Q: What does PBEsol on r2SCAN geometries give for an extra copper atom in organosilicate glass (SiCOH) with one methyl group per three Si (charge +2, Fermi level at mid-gap, mean over cells' lowest sites) (remark: not checked against measurements; the glass is a bond-switching model)?
A: The E_sol vs. bulk Cu is 5.61 eV and the dissolution energy with respect to a free Cu atom is 1.54 eV.

Task: estimate the r2SCAN+rVV10 result for the reaction Si-C + HF → Si-F + H-C of one molecule with one Si-C bond in H-containing amorphous SiOCN (11 at.% H, simulated as Si40O40N18C10H14) (at one 1.86 Å bond picked as typical, with the attacked Si bonded to 2 O, 1 N and 1 C, and the leaving C to 2 H and 2 Si at angles of 109°, 110° and 112° to the bond, at the transition state) (remark: the glass is a bond-switching model).
Answer: imaginary frequency ν‡ with the rest of the glass network frozen 651 1/cm, Si–C distance for the scissile bond (attacked to departing atom) 2.07 angstrom, internuclear distance r between the attacked silicon and the fluorine of the attacking molecule 1.93 angstrom, separation of the migrating hydrogen from the molecule-derived fluorine 1.21 angstrom and leaving C–transferred H separation 1.30 angstrom

Task: estimate the PBEsol ΔSCF on r2SCAN+rVV10 geometries result for a C atom (in C6H18HfN3; bonded to 3 H and N; one of 6 alike) of the adsorbed product of the step O-H* + HfCp(NMe2)3 → O-Hf(NMe2)3* + CpH on hydroxylated monoclinic HfO2(-111), with 2.3 terminal OH and 2.3 bridging OH per nm² (coverage 0.76 per nm²) (remark: its lab check passed, but had no case like this; the product may have lower forms).
Answer: BE(C 1s) relative to E_vac of the surface prior to adsorption (single-line experimental calibration) 290.70 eV

Q: What does scalar-relativistic r2SCAN give for a neutral Kr atom interacting with a neutral Zr atom in vacuum (lowest electronic state found, relative to the separate atoms) (remark: not checked against measurements; r2SCAN's free Zr atom has a configuration that isn't the lowest in CCSD(T))?
A: The pair potential V(r) at r = 1.6 Å is 20.74 eV, the pair potential V(r) at r = 1.8 Å is 10.04 eV, the pair potential V(r) at r = 2 Å is 4.767 eV, the pair potential V(r) at r = 2.2 Å is 2.204 eV, the pair potential V(r) at r = 2.4 Å is 0.927 eV and the pair potential V(r) at r = 2.6 Å is 0.352 eV.

Q: What does RPBE//rev-vdW-DF2 give for an adlayer of acac on Al-terminated RuAl(100) (1.61 nm² cell, acac: acetylacetonate) (remark: not checked against measurements)?
A: The integral formation energy per adsorbate at 0.6 nm⁻² coverage, vs. CH4(g), H2O(g) and H2(g) is 4.81 eV, the integral formation energy per adsorbate at 2.5 nm⁻² coverage, vs. CH4(g), H2O(g) and H2(g) is 4.66 eV, the integral formation energy per adsorbate at 3.1 nm⁻² coverage, vs. CH4(g), H2O(g) and H2(g) is 4.89 eV, the integral formation energy per adsorbate at 3.7 nm⁻² coverage, vs. CH4(g), H2O(g) and H2(g) is 5.40 eV and the integral formation energy per adsorbate at 5.0 nm⁻² coverage, vs. CH4(g), H2O(g) and H2(g) is 6.23 eV.

Q: What does DD-RSH-CAM give for a substitutional chlorine impurity at the sulfur site (Cl(S)) in 3R-molybdenum disulfide (on the 3a site with 3 Mo neighbours at a mean 2.40 Å) (remark: this method missed its lab check on levels)?
A: The ZPL position for hole capture by a center of charge 0 is 0.84 eV.

Task: estimate the HSE06 on r2SCAN geometries result for a Zn atom (neighbours O at 1.88, 2.02 and 2.27 Å; H at 1.57 Å; nearest metal Zn at 3.11 Å; 1.57 Å from the defect) at an O vacancy holding two H (charge 0; as two H on metals; the missing O was bonded to 1 Ga and 3 Zn; nearest metals Ga at 1.8 Å, Zn at 2.0 Å, Zn at 2.2 Å, Zn at 2.2 Å and Ga at 3.0 Å) in amorphous In-Ga-Zn-O (In:Ga:Zn = 1:3:2) (remark: such values missed their lab check; a learned potential made the glass; the sign means little, as η is near 1).
Answer: C_Q (e²qQ/h) of ⁶⁷Zn 38.9 MHz and quadrupole asymmetry parameter η 0.92

Task: estimate the LDA on r2SCAN+rVV10 geometries result for La in place of Hf at the 180° domain wall on (010) in polar orthorhombic (Pca21) Hf0.5Zr0.5O2 (with the tetragonal pattern kept and the polar layers in register, cations ordered in planes that alternate along c, at -2% biaxial strain across the polar axis, charge -1, defect at (0, 0, 0) of the non-polar parent's cell, one defect per 53 Å² of wall, wall moving with oxygen staying in its cation tetrahedron) (remark: not checked against measurements; the periodic cell distorts the wall's potential step; a lower state, in which the wall leaves or distant rows reverse, isn't counted; corrected for a drift in the clean cell's energy; uncorrected for its images' field, which can attract the wall).
Answer: barrier to the wall stepping through the defect in the more favorable direction 0.287 eV and energy barrier for the domain wall to step through the defect in the harder direction 0.318 eV

Task: estimate the DFT-HSE06 result for a substitutional copper impurity at the titanium site (Cu(Ti)) in tetragonal perovskite barium titanate (with the pure elements as reservoirs) (remark: the perfect host is probably unstable at 0 K; a hybrid suits this metal reservoir poorly; not checked against measurements).
Answer: formation energy for EF in the middle of the band gap 8.25 eV, energetically most favorable charge state, Fermi level halfway between VBM and CBM -2 e, E_f(q = -1, EF = E_VBM) 11.11 eV, E_f(q = -2, EF = E_VBM) 11.61 eV and E_f(q = -3, EF = E_VBM) 14.34 eV

Task: estimate the optB88-vdW//rev-vdW-DF2 result for decomposition of adsorbed SiClCH3 to adsorbed CH3 and adsorbed SiCl on the Ru(0001) surface (remark: not checked against measurements).
Answer: reaction energy at infinite separation of the adsorbed species 0.01 eV

Task: estimate the r2SCAN+rVV10 result for the etch step (*N)2SiF2 + HCl(g) → (*N)SiClF2 + *NH (HCl breaking the Si-N back bond; once the site has reacted with 1 HF) on amorphous Si3N4 surface terminated with 4.3 NH2 and 4.3 NH per nm² (at the Si that starts bonded to F at 1.59, F at 1.61, N at 1.73 and N at 1.75 Å, whose 1.73 Å bond breaks, 1.16 nm² cell) (remark: its edge-sharing tetrahedra may be unusually reactive; one patch of a glass that a learned potential made; one site of one small amorphous model; the surface is metastable, as it has a lower form).
Answer: d(Si–Cl) of the new bond in the product 2.08 angstrom and d(N–H) of the new bond in the product 1.02 angstrom

Task: estimate the scalar-relativistic r2SCAN result for a neutral N atom interacting with a neutral Sn atom in vacuum (lowest electronic state found, relative to the separate atoms) (remark: not checked against measurements).
Answer: pair potential V(r) at r = 1 Å 57.79 eV, pair potential V(r) at r = 1.1 Å 35.47 eV, pair potential V(r) at r = 1.2 Å 20.67 eV, pair potential V(r) at r = 1.3 Å 10.99 eV, pair potential V(r) at r = 1.4 Å 4.845 eV and pair potential V(r) at r = 1.5 Å 1.088 eV